Simulation summary

Q: What does dielectric-dependent range-separated hybrid r2SCAN give for Cd_In in free-standing monolayer InSe?
A: The most stable charge with Fermi level in mid gap is -1 e, the highest stable charge is 1 e and the lowest stable charge is -1 e.

Q: What does r2SCAN+rVV10 give for the reaction CHO2* + H2 → HCOOH + H* at a full inhibitor layer of HCOOH (bound by HCOOH + OH* → CHO2* + H2O; 4.5 per nm²) on non-crystalline Al2O3 with 7.2 surface OH groups per square nanometer (1.11 nm² supercell) (remark: this method missed its lab check on layers' densities and losses; one patch of a glass that a learned potential made; the slab has a lower form)?
A: The activation barrier (from the adsorbed state) is 1.52 eV, the transition-state energy (relative to the separated reactants) is 1.44 eV, the reaction energy (from the separated reactants to the adsorbed products) is 1.25 eV, the reaction energy (from the separated reactants to the separated products) is 2.28 eV and the desorption energy of the gaseous product is 1.03 eV.

Task: estimate the B2GP-PLYP-D3(BJ)//ωB97X-D3(BJ) result for the gas-phase DEA pathway from BCl(OH)2 to the fragment anion OH⁻ and its neutral counterpart BCl(OH) (remark: not checked against measurements).
Answer: thermochemical threshold energy at 0 K 4.49 eV

Task: estimate the PBEsol on HSE06 geometries result for a Pt dopant on a Zn site in zinc oxide (q = +1, S = 1/2, approximate Cs symmetry).
Answer: net spin on all the O atoms 0.43 electrons, net spin on all the Pt atoms 0.46 electrons and net spin on all the Zn atoms 0.12 electrons

Task: estimate the ωB97M-V//ωB97X-D3(BJ) result for gaseous SnBrI (name: bromoiodotin).
Answer: Sn 5p share of the extra electron's orbital in the relaxed anion 85 %, I 5p share of the extra electron's orbital in the relaxed anion 6 %, Br 4p share of the extra electron's orbital in the relaxed anion 6 % and root-mean-square radius of the extra electron's orbital in the relaxed anion 2.1 Å

Q: What does RPBE give for a single Co adatom on one layer of pseudomorphic Ni on Cu(100) (remark: not checked against measurements; the added element's arrangement is assumed)?
A: The hopping diffusion barrier in the easiest direction is 0.947 eV and the barrier for exchange with a surface atom is 0.388 eV.

Task: estimate the r2SCAN+rVV10 + transition-state theory with a kT/h prefactor result for an O vacancy near the SiO2/Si(001) interface (model 2) (1.4 Å into the amorphous SiO2 from interface 1, total charge 0, reaction: Si-Si + H2O → Si-OH + H-Si) (remark: one path at one site in one model; the reactants have a lower arrangement; not checked against measurements).
Answer: log10 of the zero-point-corrected forward rate per second (at 125 °C) -3.2 and log10 of the zero-point-corrected forward rate per second (at 400 °C) 3.6

Task: estimate the a mean-field microkinetic model on r2SCAN+rVV10//rev-vdW-DF2 (worse than guessing on published processes) result for thermal ALD of Ru on Ru(0001) from Ru(CH2CHCHCH2)(PhEt), then H2O (doses: 10 Pa for 2 s then 100 Pa for 10 s, with 5 s purges, PhEt: ethylbenzene) (remark: this model missed its lab check; the precursor already loosens a ligand as it lands; the model has no sink for the precursor's carbon, so any that stays limits growth; no growth of Ru, with solid C favoured; that may be false, as this functional puts deposition too far uphill).
Answer: net Ru growth per cycle (100 °C) 0.00 atoms/nm², net Ru growth per cycle (200 °C) 0.00 atoms/nm² and net Ru growth per cycle (300 °C) 0.00 atoms/nm²

Task: estimate the optB88-vdW//r2SCAN+rVV10 result for the reaction [C5H14NSi]* + Ru(EtCp)2 → EtCp* + [C5H14NSi]Ru(EtCp)* (Ru(EtCp)2 = bis(ethylcyclopentadienyl)ruthenium) at a full inhibitor layer of (dimethylamino)trimethylsilane (bound by SiMe3(NMe2) → SiC5H14N* + ½ H2; 2.0 per nm²) on bare Mo(110) (1.54 nm² cell) (remark: not checked against measurements; from a constrained structure, not a true saddle).
Answer: transition-state energy (relative to the separated reactants) 3.70 eV and activation barrier (from the adsorbed state) 4.65 eV

Task: estimate the HSE06-D3(BJ)//r2SCAN+rVV10 result for the reaction CH3* + H* → CH4(g) (recombinative desorption) at two neighbouring top atoms (Ga-CH3 and Ga-H) on otherwise H-terminated GaN(0001) with one Si atom substituted at the nearest equivalent top-layer site not bonded to the reaction site (H on 3 of every 4 surface atoms, 1.05 nm² slab cell) (remark: not checked against measurements).
Answer: reaction energy (to the adsorbed products, before desorption) 2.26 eV

Q: What does PBE0-D3(BJ) give for gaseous MoOF4?
A: The Mo-F distance (centre to ligand) is 1.833 Å, the Mo-O distance (centre to ligand) is 1.636 Å, the intrinsic atomic orbital charge on the central Mo is 2.17 e and the Bader charge on the central Mo is 3.05 e.

Q: What does LAK on r2SCAN geometries give for a Zn atom (bonded to 3 O; to 4 O without the defect; 1.99 Å from the defect) at an O vacancy holding one H (charge -1; as H on metal; the missing O was bonded to 2 In and 1 Zn; nearest metals Ga at 1.1 Å, Zn at 1.8 Å, Zn at 2.0 Å, In at 3.3 Å and Zn at 3.4 Å) in amorphous multicomponent oxide with In, Ga and Zn cations in a mole ratio of 3:1:1 (remark: such values missed their lab check; a learned potential made the glass; it may ionize in a larger cell; metals trap two of the electrons, and in HSE06 such forms are almost never as stable as charge +1)?
A: The quadrupole coupling C_Q of ⁶⁷Zn is 36.7 MHz.